ZnIn2GeN4 [Pmn21], (110) surface
functional: DFT-r2SCAN
remark: on (110), with the saddle 1.38 eV below the gas
activation energy for H$_2$O dissociation from the gas phase (this run's DFT functional): 0.00 eV